DFT results

crystal, case, theory, mean bond length of Hf (inside a domain) [Å], mean bond length of Zr (inside a domain) [Å], mean bond length of Hf (at the wall) [Å], mean bond length of Zr (at the wall) [Å], mean bond length of Hf (at the moving wall's transition state) [Å], mean bond length of Zr (at the moving wall's transition state) [Å]
the 180° domain wall on (010) in polar orthorhombic (Pca21) Hf0.5Zr0.5O2, "with the tetragonal pattern reversed and the polar layers shifted by half a cell, cations ordered in planes that alternate along c, at -2% biaxial strain across the polar axis", r2SCAN+rVV10, 2.126, 2.142, 2.126, 2.143, 2.204, 2.212